DFT results

Crystal; System; Method; Remark; E_max(proposed path) − E(gas-phase reactant) [eV]
the reaction O3* → O2* + O* on Rh(111); -; RPBE//rev-vdW-DF2; "it probably has a faster way to split; no saddle, as the path falls straight to the products; a reactant or product has no intact minimum"; -1.76
CO₂* → CO* + O* on Mo(110) at a CO precoverage of 7.1 nm⁻²; periodic surface cell of 1.12 square nanometres; optB88-vdW//rev-vdW-DF2; "the same calculation in rev-vdW-DF2 missed its lab check on clean surfaces' barriers; any barrier to entering the layer is left out; no saddle, as the path falls straight to the products"; -1.00